According to LAK on r2SCAN geometries, an In atom (bonded to 5 O; 3.98 Å from the defect) at an O vacancy holding one H (charge -1; as H on metal; the missing O was bonded to 1 In, 1 Ga and 2 Zn; nearest metals Zn at 1.9 Å, Ga at 1.9 Å, In at 2.3 Å, Zn at 2.4 Å and Ga at 3.5 Å) in a-InGaZnO4 (low density, 5.53 g/cc) (remark: such values missed their lab check, which had only other elements; a learned potential made the glass; it may ionize in a larger cell; metals trap two of the electrons, and in HSE06 such forms are almost never as stable as charge +1) has a ¹¹⁵In quadrupolar coupling constant C_Q of 133 MHz.